DFT results

When intermetallic ScHfZn2 (#225) is calculated with PET-OMAD-S (machine-learned potential), the formation energy is -0.29 eV per atom.

When the (10-10) surface of RbKNaSb (P-3m1) (9.7 Å film) is calculated with DFT-PBEsol, the calculated minimum vertical band gap is 0.154 eV.

We ran DFT-HSE06 on Zr4Pt2Pd2AlGa3 (#44) and found that its calculated VBM–CBM gap is 0.00 eV.

When the (110) surface of Hf2AgCu (P4mm) (7.0 Å film) is calculated with DFT-r2SCAN, the surface energy per unit area is 1.87 J m-2.

We ran DFT-PBEsol on Pb_Tl in NaTlO (sodium thallium oxide) (#59) (1-in-8 replacement) (remark: doubtful: the moment doesn't fit the electron count, so bands are partly filled on this k-mesh) and found that its net magnetic moment of the simulation cell (spin only) is 0.630 Bohr magnetons and its maximum site-projected spin moment is 0.030 Bohr magnetons.

When S substituting for Sb in Ga5PAs3Sb (Cm) (1 in 5) is calculated with PET-OMat-S (machine-learned potential), the substitution energy is -0.76 eV.

We ran rVV10 on a 2D sheet of MoReS3Se (#8) (3-layer) and found that its cleaving energy is 0.52 J m-2.

We ran DFT-PBEsol on Sb_Te (site 4 of 4) in Ge7S2SeTe4 (#8) (1-in-12 replacement) (remark: doubtful: the cells may differ in a second way, such as a distortion that only some of them made, so their differences needn't come from the stated change) and found that its cell length a is 6.917 Å, its lattice parameter b is 4.012 Å, its c is 23.63 Å and its relative change in volume per atom is -1.294 %.

We ran DFT-r2SCAN on neutral Vac_Mn in Sr3Mn2O7 (strontium manganese oxide) (#139) (48-atom supercell) (remark: not the ground state) and found that its calculated maximum bandgap in the neighbourhood of the Fermi energy is 0.294 eV and its calculated electronic gap between occupied and empty levels is 0.000 eV.

When SmTiGe (samarium titanium germanide) (#139) is calculated with DFT-PBEsol, the magnetization M is 2.23 μB per atom.

When inverse spinel NiCo2O4 (#74) is calculated with DFT-r2SCAN, the cell length a is 5.672 Å, the lattice parameter b is 5.673 Å and the c is 8.262 Å.

We ran DFT-PBEsol on the (100) surface plane of CsRbH2Cl4 (#97) (14.3-Å-thick slab) and found that its calculated minimum vertical band gap is 5.385 eV.

When the (100) surface of TaMo (P4/nmm) (6.4 Å film) is calculated with vdW-DF3-opt1 (remark: doubtful), the electronic DOS in a window of about ±0.2 eV centered on the Fermi energy is 1.131 states/eV per atom.

We ran DFT (LDA) on a neutral Sc-on-Al antisite in YSc2Al (P4/mmm) (32-atom cell, from the pure elements) (remark: doubtful: it includes the strain energy of another functional's geometry) and found that its formation enthalpy is 1.38 eV.

When neutral Br_Cl in Cs4HClBr2 (#10) (32-atom supercell) is calculated with DFT-HSE06, the mean outward relaxation of the nearest neighbours around the defect is 0.074 Å and the greatest distance moved by any host atom is 0.080 Å.

We ran HSEsol on Li_Ni in intermetallic MoNiAl10 (#148) (1-in-4 replacement) and found that its electronic DOS in a window of about ±0.4 eV centered on the Fermi energy is 0.378 states/eV per atom.

When the (11-20) surface plane of intermetallic Ru2Co3Ni (#156) (3.9-Å-thick slab) is calculated with HSEsol (remark: doubtful: it includes the strain energy of another functional's geometry), the surface energy per unit area is 2.55 J m-2.

We ran DFT (LDA) on Hg_Al (14-fold site) in intermetallic ScTiCu4Al2 (#123) (1-in-8 replacement) and found that its electronic DOS in a window of about ±0.4 eV centered on the Fermi energy is 0.355 states/eV per atom.

When a (110) film of TiNb (about 14 Å thick, with Fe for the outermost Nb) is calculated with DFT-PBEsol, the electronic DOS in a window of about ±0.2 eV centered on the Fermi energy is 1.665 states/eV per atom, the spin polarisation in the vicinity of the Fermi level is -7.51 % and the maximum site-projected spin moment is 1.254 Bohr magnetons.

When the (11-20) surface plane of Hf3Co2NiSi3 (hafnium cobalt nickel silicide) (#156) (3.9-Å-thick slab) is calculated with BEEF-vdW, the workfunction is 3.64 eV.

We ran HISS on the (100) surface plane of Tl2PtCl5Br (#107) (10.4-Å-thick slab) and found that its calculated minimum vertical band gap is 3.395 eV.

When MgZnGa2Al2O8 (#44) is calculated with LAK (remark: doubtful: it includes the strain energy of another functional's geometry), the ZnGaAlO4–MgGaAlO4 mixing energy (Imma endmembers as reference) is -1.123 meV atom⁻¹.

When neutral Sb_Sr in Sr2ScSbO6 (#87) (30-atom supercell) is calculated with DFT-r2SCAN, the mean outward relaxation of the nearest neighbours around the defect is 0.042 Å and the greatest distance moved by any host atom is 0.328 Å.

When Mg2CdY3Au2Ag (#38) is calculated with DFT-PBEsol, the formation energy is -0.60 eV per atom.